Crystal, Symmetry, System, Functional, Surface energy [J/m2]
(10-10) SrPt2CuSi2 surface, P-3m1, 14.4 Å film, r²SCAN, 1.6